DFT results

InAl2BAs4 (space group Cm) | LAK | electron effective mass m*: 0.21 m0
C5N4 (space group #161), ε_biax = +3% in the (11-20) plane, all other strains zero | PBEsol+D3(BJ) (remark: doubtful) | electron effective mass m*: 4.92 m0
LiAlSiS4 (space group #82) | DFT-HSE06 | electron effective mass m*: 0.49 m0
CH4N2S (thiourea) (space group #113) | HSE12s | electron effective mass m*: 1.62 m0
C6H8N2O2 (space group #14), at 8 gigapascals | OFR2 | electron effective mass m*: 2.06 m0
Na2AgTlF6 (space group R3), -3% biaxial strain in the (11-20) plane | DFT-PBEsol | electron effective mass m*: 0.57 m0
PtS2 (space group P63mc), on the lattice of PbS2 | DFT-HSE06 | electron effective mass m*: 0.41 m0
B7As3Sb4 (space group #146), biaxially strained by -1.2% in the (0001) plane | GLLB-SC | electron effective mass m*: 0.31 m0
C4H10N2O4 (space group #14) | DFT-r2SCAN (remark: doubtful) | electron effective mass m*: 3.88 m0
ordered Al0.5Ga0.5Te (space group #8) | rVV10 (remark: doubtful) | electron effective mass m*: 0.25 m0
GaPO4 (gallium phosphate) (space group #180) | DFT-HSE06 | electron effective mass m*: 0.49 m0
Pb2MgSi2O7 (space group #113) | DFT-r2SCAN | electron effective mass m*: 0.39 m0
ordered Rb1.5Cs0.5AgBi (space group #6) | rMS-RPBEl | electron effective mass m*: 0.20 m0
Mg3LuAl2N3O3 (space group #12) | DFT-r2SCAN | electron effective mass m*: 0.29 m0
H4MnO2Cl2 (space group C2/m), +3% uniaxial strain along [001], other dimensions held | DFT-PBEsol (remark: not the ground state; doubtful) | electron effective mass m*: 2.44 m0
KZnAs (potassium zinc arsenide) (space group #194) | TASK | electron effective mass m*: 0.11 m0
CsBe4As3 (space group P4/mmm), +3% uniaxial strain along [001] | PBEsol+D3 (remark: doubtful: the gap is so narrow that the bands may be inverted) | electron effective mass m*: 0.36 m0
Ba2SrMoO6 (space group Fm-3m) | DFT-PBEsol | electron effective mass m*: 0.76 m0
C24F16N2 (space group #14) | r2SCAN+rVV10 | electron effective mass m*: 6.23 m0
SiSn (space group P3m1) | DFT-r2SCAN | electron effective mass m*: 0.13 m0
HgMgSe2 (space group Cmc21) | DFT-r2SCAN | electron effective mass m*: 0.25 m0
C22H18O2 (space group #2), at 2 gigapascals | HSE06+D3(BJ) (remark: doubtful) | electron effective mass m*: 4.67 m0
ordered NaAlSe0.5S1.5 (space group #5) | DFT-PBEsol | electron effective mass m*: 0.26 m0
tetragonal perovskite potassium niobate, biaxially strained by +1% in the (110) plane | DFT-r2SCAN (remark: doubtful) | electron effective mass m*: 0.44 m0
C14H8N2Se3 (space group #29), at 2 gigapascals | DFT (LDA) | electron effective mass m*: 2.63 m0
Tl2NbO3F (space group I4mm) | DFT-PBEsol (remark: doubtful) | electron effective mass m*: 0.44 m0
ordered In0.1Ga0.1Al0.8As0.4P0.6 (space group #6), biaxially strained by +0.75% in the (001) plane | GLLB-SC (remark: doubtful) | electron effective mass m*: 0.35 m0
Mg6TiO8 (space group Fm-3m), +1% uniaxial strain along [001] | DFT-HSE06 (remark: doubtful) | electron effective mass m*: 2.81 m0
Ta2O5 (tantalum pentoxide) (space group #12), biaxially strained by -2.25% in the (010) plane | DFT-HSE06 | electron effective mass m*: 0.67 m0
orthorhombic magnesium silicon nitride | TASK | electron effective mass m*: 0.38 m0
ordered ZnSe0.5S0.5 (space group #115) | DFT-PBEsol | electron effective mass m*: 0.13 m0
AgInSe2 (silver indium selenide) (space group #84), +1% uniaxial deformation along [100], cell otherwise fixed | vdW-DF2 | electron effective mass m*: 0.40 m0